First-principles data

| Compound | Symmetry | Functional | Remark | Computed energy band gap [eV] |
|---|---|---|---|---|
| CaAl₁₂Si₄O₂₇ | #147 | GW (G₀W₀@r²SCAN) | - | 9.1 |
| TiTa₃B₄ | #25 | DFT-r2SCAN | - | 0.0 |
| Pa₂NpO₆ | #164 | r²SCAN+U | - | 0.0 |
| Au₂Si | #225 | DFT-HSE06 | - | 0.0 |
| Y₂CuIn₈ | #123 | DFT-r2SCAN | - | 0.0 |
| BaRhIrSi₂ | #119 | DFT-HSE06 | - | 0.0 |
| Ba₄Bi₂S | #12 | DFT-HSE06 | - | 0.8 |
| TaFe₄In | #216 | DFT-HSE06 | - | 0.0 |
| ThHfN₂Se | #11 | DFT-HSE06 | - | 3.1 |
| SrCu₄Sb₂ | #136 | DFT-HSE06 | - | 0.0 |
| Sr₃In₈Ga₃ | #71 | DFT-r2SCAN | - | 0.0 |
| Cs₂PbThS₄ | #10 | DFT-HSE06 | - | 2.4 |
| VNi3Pt | Cm | DFT-r2SCAN | - | 0.0 |
| BiMnS₂Cl | #62 | DFT-HSE06 | - | 2.7 |
| Sc8C3ON3 | R-3m | DFT-r2SCAN | - | 0.0 |
| Ba₂Zr₃S₈ | #12 | DFT-HSE06 | - | 2.4 |
| CrSbTe₄ | #12 | DFT-HSE06 | - | 0.0 |
| Cd2NiF6 | P42/mnm | DFT-HSE06 | - | 4.5 |
| ordered Mg₀.₅Zn₀.₅AgGa | #11 | DFT-r2SCAN | - | 0.0 |
| Cs₅AgO₂Te | #123 | DFT-HSE06 | - | 2.3 |
| KNa₂AsBr₆ | #146 | DFT-HSE06 | - | 4.1 |
| Am2AlH7 | C2/c | DFT-HSE06 | - | 0.8 |
| C₈H₆Br₄ | #2 | DFT-HSE06 | - | 4.2 |
| CsBaYCl₆ | #163 | r²SCAN+rVV10 | - | 5.9 |
| C₈H₂O₃Br₂ | #2 | DFT-HSE06 | - | 3.4 |
| TiV3O8 | P1 | DFT-HSE06 | - | 1.9 |
| K₂CoP₄O₁₂ | #9 | DFT-HSE06 | - | 5.0 |
| Y₂AgIn₃ | #25 | DFT-r2SCAN | - | 0.0 |
| Sr₂Ru₅B₄ | #69 | DFT-r2SCAN | - | 0.0 |
| C₁₈H₁₇N₃ | #2 | DFT-HSE06 | - | 2.3 |
| NaEr(PO4)F | C2/m | DFT-HSE06 | 4f levels left out | 7.5 |
| Pd₂AuGa₂ | #127 | DFT-r2SCAN | - | 0.0 |